Calculated properties

| Formula | Space group | System | experimental value | Theory | Static dielectric constant |
|---|---|---|---|---|---|
| KLiO | Cmce, No. 64 | - | - | GGA-PBEsol | 10.5 |
| K2LiInCl6 | P-3m1 | - | - | r²SCAN | 13.9 |
| scheelite LuNbO4 | I41/a | +0.5% biaxial strain in the (001) plane | unstrained LuNbO4 (C2/c): static permittivity 17.4 (ceramic, microwave frequency (GHz)) | r²SCAN | 20.3 |
| Rb$_{4}$AuICl$_{2}$ | P2/m, No. 10 | - | - | r²SCAN | 5.3 |